Simulation summary

DFT-PBEsol run on BaSrSe₂O₆ (R3̄) finished: calculated band gap = 4.25 eV
GFN1-xTB (tight binding) run on SbB₃N₄ (P4̄m2) finished: density of states within about 0.2 eV of the Fermi level = 0.454 states/eV per atom, shear modulus (Hill average) = 93.07 GPa, Young's modulus (Hill average) = 251.5 GPa, elastic constant C11 = 631.7 GPa, elastic constant C12 = 121.3 GPa, elastic constant C13 = 163.6 GPa
DFT (r2SCAN) run on Pt-Ni-Ga compound PtNi₂Ga (P4/mmm) finished: density of states within about 0.2 eV of the Fermi level = 0.501 states/eV per atom, mean Fermi velocity = 3.420 10⁵ m/s, spin polarisation near the Fermi level = -53.84 %, largest spin moment on one atom = 0.505 μB
MS2 run on La-Cu-Sn compound LaCuSn (F4̄3m) finished: volume = 24.7 Å³/atom
PET-OMat-S (machine-learned potential) run on Rb₂GeSeTe (P2₁/m) finished: bulk modulus = 10 GPa
DFT (r2SCAN) run on magnesium zinc oxide Mg₂ZnO₃ (I4/mmm), under uniaxial strain of +1.6% in the [001] direction finished: lattice constant a = 2.976 Å, lattice constant c = 12.86 Å, density = 4.722 g/cm³, mean distance to the nearest neighbour = 2.105 Å, shortest distance from O to its first shell of neighbours = 2.104 Å, longest distance from O to its first shell of neighbours = 2.167 Å
DFT (r2SCAN) run on lithium scandium bromide LiScBr₄ (P2/m) (remark: doubtful) finished: hole mass (harmonic mean over directions) = 1.321 m_e
HSEsol+SOC run on cadmium germanide CdGe₂ (R3̄m) finished: calculated band gap = 0.00 eV
HISS+SOC run on tungsten germanide WGe₂ (I4/mmm) (remark: without LO-TO splitting) finished: highest zone-center phonon = 290 cm-1
DFT-PBEsol run on magnesium cadmium zinc oxide Mg₄CdZnO₆ (C2/m) finished: volume = 10.0 Å³/atom
PBEsol+SOC run on vanadium lead oxide VPbO₂ (R3̄m), under uniaxial strain of +1% in the [112̄0] direction finished: calculated band gap = 0.00 eV
DFT-PBEsol run on calcium magnesium cadmium oxide CaMg₂CdO₄ (Cmmm) finished: transverse speed of sound in a polycrystal = 4.043 km/s, elastic Debye temperature = 590.9 K
TASK run on rubidium lithium yttrium chloride RbLi₂YCl₆ (R3̄) (remark: doubtful) finished: hole mass (harmonic mean over directions) = 1.963 m_e
r²SCAN-L run on ZrCu3 (P63/mmc) finished: volume = 14.7 Å³/atom
rVV10 run on YTeBr (Pmmn), +2% (001) biaxial strain, out-of-plane dimension fixed finished: calculated band gap = 1.34 eV
GAM run on palladium tin selenide Pd₅SnSe₂ (I4/mmm), (001) biaxial strain, ε = +3% finished: density of states within about 0.2 eV of the Fermi level = 0.529 states/eV per atom